Task: estimate the AMSET without the carriers' screening of phonons (r²SCAN's bands fitted to HSE06's, with spin-orbit coupling) result for CaIn2N2 [R-3m, rhombohedral].
Answer: AMSET-calculated hole mobility μh at 300 K 185 cm²/Vs, peak thermoelectric power factor (PF) for holes calculated with AMSET at 300 K 15.0 μW/(cm K²), S (AMSET, p = 10¹⁹ cm⁻³, T = 300 K) 311 uV/K, ZT_max (p-type, T = 300 K, κph assumed) 0.42, AMSET hole mobility along the second-best axis at 300 K 24 cm²/Vs and polar optical phonon scattering rate of holes in the pure crystal at 300 K 16.0 per ps

Q: What does AMSET without the carriers' screening of phonons (r²SCAN's bands fitted to HSE06's, with spin-orbit coupling) give for CsCuO2 [Cmcm, orthorhombic]?
A: The AMSET-calculated hole mobility μh at 300 K is 1 cm²/Vs, the peak thermoelectric power factor (PF) for holes calculated with AMSET at 300 K is 1.9 μW/(cm K²), the S (AMSET, p = 10¹⁹ cm⁻³, T = 300 K) is 495 uV/K, the ZT_max (p-type, T = 300 K, κph assumed) is 0.06, the AMSET hole mobility along the second-best axis at 300 K is 1 cm²/Vs and the polar optical phonon scattering rate of holes in the pure crystal at 300 K is 547.2 per ps.

Q: What does AMSET in r²SCAN give for Zn4OSe3 [P-43m, cubic] (temperature: 300, carriers: holes, doping: 19)?
A: The AMSET-calculated hole mobility μh at 300 K is 24 cm²/Vs, the S (AMSET, p = 10¹⁹ cm⁻³, T = 300 K) is 406 uV/K and the peak thermoelectric power factor (PF) for holes calculated with AMSET at 300 K is 28.2 μW/(cm K²).

Q: What does AMSET (r²SCAN's bands fitted to HSE06's, with spin-orbit coupling) give for MgZn2Se3 [Cc]?
A: The AMSET-calculated hole mobility μh at 300 K is 26.7 cm²/Vs, the peak thermoelectric power factor (PF) for holes calculated with AMSET at 300 K is 15.2 μW/(cm K²), the S (AMSET, p = 10¹⁹ cm⁻³, T = 300 K) is 330 uV/K, the ZT_max (p-type, T = 300 K, κph assumed) is 0.32, the AMSET hole mobility along the second-best axis at 300 K is 25 cm²/Vs and the polar optical phonon scattering rate of holes in the pure crystal at 300 K is 74.5 per ps.